{"formula": "amorphous indium zinc oxide with an atomic In:Zn ratio of 1:2", "case": "nearest metal to an H on metal at an O vacancy holding one H (charge -1; with two electrons trapped on metals)", "xc": "HSE06 ΔSCF on r²SCAN geometries", "remark": "not checked against measurements; a learned potential made the glass; without the cell's charged background, about 0.2 eV higher per unit of positive charge; most sites may ionize in a larger cell; some sites include a lasting rearrangement of the glass; most sites are probably less stable than at charge +1", "average Zn 2p binding energy shift for 23 sites occupied by Zn, with respect to the Zn average in the defect-free film [eV]": 0.10, "lowest Zn 2p chemical shift from the mean zinc binding energy in the defect-free film (23 sites where the atom is zinc) [eV]": -0.37, "Zn 2p core-level binding energy shift relative to the Zn average in the defect-free film (maximum over 23 sites where the atom is Zn) [eV]": 0.48, "Zn 2p XPS binding energy shift from the zinc average of the defect-free film, mean of the 17 sites coordinated to 3 O and 1 H [eV]": 0.16, "Zn 2p XPS binding energy shift from the zinc average of the defect-free film, mean of the 6 sites coordinated to 4 O and 1 H [eV]": -0.07}
{"formula": "zinc-blende gallium(III) arsenide", "case": "As self-interstitial (As_{i}), M_tot = 0 μ_B at q = +1, M_tot = 1 μ_B at q = 0, metastable state at q = 0", "xc": "HSE", "E(+/0) - E_VBM [eV]": 1.04, "donor ionization energy (+/0) [eV]": 0.30}
{"formula": "amorphous In-Ga-Zn oxide (In:Ga:Zn = 3:1:1)", "case": "O atom (bonded to 2 In and 1 Ga; 2.71 Å from the defect) at an O vacancy holding one H (charge -1; as H on metal; the missing O was bonded to 3 In and 1 Zn; nearest metals In at 2.0 Å, Zn at 2.2 Å, In at 2.3 Å, In at 2.3 Å and Ga at 3.0 Å)", "xc": "r²SCAN", "remark": "such values missed their lab check; a learned potential made the glass; it may ionize in a larger cell; metals trap two of the electrons, and in HSE06 such forms are almost never as stable as charge +1; includes a lasting rearrangement of the glass", "electric quadrupole coupling constant C_Q of the O-17 nucleus [MHz]": 4.65, "EFG tensor asymmetry": 0.18}
{"formula": "O_i near the a-Al2O3/bixbyite In2O3(001) interface", "case": "0.0 Å into the amorphous Al2O3 from interface 2, bonded to 2 Al + 1 O at charge +2, bonded to 4 In at charge -2", "xc": "HISS", "remark": "one site in one model; its depth differs with its charge; the same calculation in HSE06 missed its lab check", "effective correlation energy U (negative for negative-U behavior), charge state 0 [eV]": 2.31}
{"formula": "the gas-phase ligand exchange Nb(N(CH3)2)5 + AlH(CH3)2 → NbH(N(CH3)2)4 + Al(N(CH3)2)(CH3)2", "xc": "r²SCAN-D4//ωB97X-D3(BJ)", "remark": "not checked against measurements", "enthalpy change from reactants to products at 298 K [kJ/mol]": -31.4}
{"formula": "two-layer WSSe stack with atomic planes Se, W, S, S, W, Se from bottom to top, under interlayer sliding from AbA BcB into AbA CaC stacking", "case": "strain: +2% biaxial, stacking order: bottom → top, anions: uppercase", "xc": "r²SCAN+rVV10", "remark": "not checked against measurements", "strained lattice constant a (fixed at the isolated layer's value at this strain) [Å]": 3.301, "absolute value of the vacuum potential step across an isolated WSSe layer held at this lattice [V]": 0.696, "change in the potential step ΔV = V(vacuum above) − V(vacuum below) [mV]": 138.4, "switchable P_2D (half the absolute change in vertical dipole per area) [pC/m]": 0.613, "binding energy per area between adjacent layers [meV/Å^2]": 21.13, "interlayer sliding barrier [meV per unit cell]": 16.33}
{"formula": "Au adatom on bare InP(110)", "xc": "rev-vdW-DF2", "remark": "the same calculation in r2SCAN+rVV10 missed its lab check on metal adatoms", "adatom binding energy relative to the free atom (negative = bound) [eV]": -2.367}
{"formula": "(0001)-oriented hexagonal La2O3 with a hydroxylated surface carrying 10.0 OH sites per nm²", "case": "surface O atom (bonded to H and 2 La, and to Zn of the adsorbate; level with the adsorbate-free surface's top heavy atom; one of 3 alike) beside the adsorbed product of the step O-H* + ZnEt2 → O-ZnEt* + C2H6, areal coverage of 0.83 per square nanometer", "xc": "r²SCAN+rVV10", "remark": "one of several forms of this termination; the surface is metastable, as it has a lower form; the product may have lower forms", "interatomic distance between bonded O and H atoms [Å]": 0.96, "minimum O–La bond length [Å]": 2.49, "maximum O–La bond length [Å]": 2.59, "O–Zn(ads) bond length [Å]": 2.04}